| crystal | symmetry | system | theory | S (900 K, doping 1e+18 cm⁻³) [uV/K] | S (900 K, doping 1e+19 cm⁻³) [uV/K] | S (900 K, doping 1e+20 cm⁻³) [uV/K] | S (900 K, doping 1e+21 cm⁻³) [uV/K] |
|---|---|---|---|---|---|---|---|
| orthorhombic SrCa(CO3)2 | Pmc2_1, No. 26 | conduction electrons | HSE06 with spin–orbit coupling | -666 | -468 | -276 | -119 |